First-principles data

Task: estimate the HSE06 ΔSCF on r2SCAN geometries result for a P-site vacancy adjacent to a N substitutional on P (V_P–N_P) in zincblende GaP (charge +1, atom: N with 4 Ga at 1.96 to 2.09 Å, part of the defect) (remark: such values missed their lab check; one k-point can split like atoms by about 0.3 eV).
Answer: N 1s binding energy minus that of nitrogen substituting for phosphorus in charge state 0 0.45 eV

Task: estimate the HSE06 on r2SCAN geometries result for an O atom (bonded to 3 Ga at 1.86 to 2.09 Å) in amorphous oxide of Ga and Zn in the atomic ratio 1:1 (undefected host, quenched structure no. 7) (remark: such values missed their lab check; a learned potential made the glass; the sign means little, as η is near 1).
Answer: C_Q(¹⁷O) -4.15 MHz

Task: estimate the LAK on r2SCAN geometries result for an In atom (bonded to 5 O; to 6 O without the defect; 2.13 Å from the defect) at an O vacancy (charge +2; the missing O was bonded to 4 In; nearest metals In at 2.1 Å, In at 2.2 Å, In at 2.5 Å, In at 2.6 Å and Zn at 3.4 Å) in amorphous multicomponent oxide with In, Ga and Zn cations in a mole ratio of 10:1:1 (remark: such values missed their lab check, which had only other elements; a learned potential made the glass; the sign means little, as η is near 1).
Answer: indium-115 quadrupolar coupling C_Q 155 MHz

Q: What does CCSD(T)//ωB97X-D3(BJ) give for the gas-phase dissociative ionization e⁻ + ZrCl2(NEtMe) → ZrCl2⁺ + NEtMe + 2 e⁻ (remark: not checked against measurements)?
A: The Eth (thermochemical, 0 K) is 11.52 eV.

Task: estimate the DFT (r2SCAN) result for an O atom (bonded to 1 In, 1 Ga and 2 Zn; 3.03 Å from the defect) at an O vacancy holding one H (charge -1; as H on metal; the missing O was bonded to 3 In and 1 Zn; nearest metals In at 1.8 Å, In at 2.1 Å, Zn at 2.2 Å, In at 2.3 Å and Ga at 3.2 Å) in amorphous multicomponent oxide with In, Ga and Zn cations in a mole ratio of 2:1:1 (remark: not checked against measurements; a learned potential made the glass; it may ionize in a larger cell; metals trap two of the electrons, and in HSE06 such forms are almost never as stable as charge +1; without the cell's charged background, about 0.2 eV higher per unit of positive charge; with the core hole its sign may differ).
Answer: O 1s BE shift (initial state only) vs. mean O BE of the defect-free film 0.41 eV and initial-state ΔBE(O 1s) vs. the same atom without the defect 0.25 eV

Q: What does DFT (r2SCAN) give for B on Al's site next to Mg on Al's site in wurtzite AlN [P63mc] (charge +1, Cs symmetry, local vibrational mode: the 2nd highest of 2) (remark: may lie within the host's longitudinal optical band)?
A: The fraction of the mode's kinetic energy localized on the defect's B atom is 0.54, the fraction of the mode's kinetic energy on an N atom 1.54 Å from the defect's B (larger fraction of 2 such atoms) is 0.11, the fractional contribution to the mode's kinetic energy from the smaller contributor of 2 nitrogen atoms 1.54 Å from the defect's boron is 0.09, the fraction of the mode's kinetic energy on one N atom 1.48 Å from the defect B atom is 0.05 and the polar angle θ of the displacement relative to c (defect B) is 89 °.

Q: What does HSE06+D3(BJ)//r2SCAN+rVV10 give for W4 cluster adsorbed on the clean (001) surface of monoclinic WO₃ (not reacted with the substrate) (remark: the same calculation in r2SCAN+rVV10 missed its lab check; may include a change of the surface itself; an atom lies within the surface; rests on an intact structure that is metastable against reacting with the surface; the program warned about an electronic state)?
A: The heaped or upright minus flat-lying energy difference is 0.22 eV.

Q: What does r2SCAN+rVV10 give for the reaction Al* + 3 F* + 2 NMe3(g) → Al vacancy + AlF3(NMe3)2(g) at a top Al atom (originally bonded to 3 F and 3 O) on fluorinated α-Al2O3(0001), with 10.2 F per nm² (in a rebuilt form of the surface, 1.37 nm² cell) (remark: not checked against measurements; the surface has many rebuilt forms, and lower ones may exist)?
A: The energy change of the overall reaction per etched atom is 1.58 eV.